First-principles data

At the DFT (PBE) level, orthorhombic Al₂In₃P₂Sb₃ (space group Imm2) shows a formation energy of -0.2 eV/atom. According to DFT-LDA, BaSrHf2O6 (space group P4/mmm) has a formation energy of -3.7 eV/atom. According to DFT-LDA, VNiP (space group F-43m) (+3.6% shear strain between [001] and [110]) has a density of states within about 0.2 eV of the Fermi level of 0.888 states/eV per atom, a mean Fermi velocity of 1.781 10⁵ m/s, a spin polarisation near the Fermi level of 56.28 % and a largest spin moment on one atom of 1.423 μB. According to DFT-LDA, orthorhombic Hf₂GeSiO₈ (space group Cmmm) has a calculated smallest direct gap of 1.364 eV. At the DFT (PBEsol) level, A15 AlV₃ (spins ferromagnetic) shows a density of states within about 0.2 eV of the Fermi level of 1.869 states/eV per atom, a spin polarisation near the Fermi level of 1.59 % and a largest spin moment on one atom of 0.117 μB. At the SevenNet-0 (machine-learned potential) level, rhombohedral GaB₄P₄As (space group R3m) shows a lowest optical phonon at the zone centre (negative if imaginary) of 68.49 cm⁻¹. According to DFT (PBE), monoclinic Ni₃CoSi₈ (space group C2/m) has a volume of 13 Å³/atom. At the PBE+D3 level, monoclinic ZnHg₂Se₃ (space group C2) shows a hole mass (harmonic mean over directions) of 1.045 m_e.